| formula | space group | theory | remark | ΔH_mix relative to K4InBr5 (I4/m) and K4InCl5 (I4/m) [meV/atom] |
|---|---|---|---|---|
| K4InBr2Cl3 | C2/m | r2SCAN+D3(BJ) | doubtful: it includes the strain energy of another functional's geometry | 6.025 |